Calculated properties

Calculations on an O atom (bonded to 2 Ga and 2 Zn; 3.62 Å from the defect) at interstitial H (charge +1; as a hydroxyl; nearest metals Ga at 2.4 Å, Ga at 2.6 Å, Zn at 2.7 Å, Zn at 2.9 Å and In at 3.2 Å) in reduced-density amorphous InGaZnO4 (ρ = 4.75 g cm⁻³) with r²SCAN (remark: such values missed their lab check; a learned potential made the glass; the sign means little, as η is near 1) yield a quadrupole coupling C_Q of ¹⁷O of -2.37 MHz and a field-gradient asymmetry η of 0.97.

With r²SCAN, we obtain for an O atom (bonded to 2 In, 1 Ga and 1 Zn; 3.24 Å from the defect) at an O vacancy holding two H (charge 0; as two H on metals; the missing O was bonded to 2 In and 1 Ga; nearest metals Ga at 1.8 Å, In at 2.1 Å, Zn at 3.0 Å, In at 3.2 Å and Zn at 3.4 Å) in amorphous In-Ga-Zn oxide (In:Ga:Zn = 5:1:6) (remark: such values missed their lab check; a learned potential made the glass; includes a lasting rearrangement of the glass) a quadrupole coupling C_Q of ¹⁷O of 3.67 MHz and a field-gradient asymmetry η of 0.45.